DFT results

Compound & Space group & System & Method & Remark & Result \\
\hline
BiGa$_2$AlN$_4$ & Ama2 & - & HSE12 & - & median optical excitation energy 6.391 eV \\
L21 Co$_2$FeAl & - & germanium incorporated on the aluminum sublattice (Ge$_{\mathrm{Al}}$), 1-in-8 replacement & DFT-HSE06 & doubtful & density of states N(E) averaged over approximately E$_F$ ± 0.4 eV 0.306 states/eV per atom; spin polarization near the Fermi level -13.23 % \\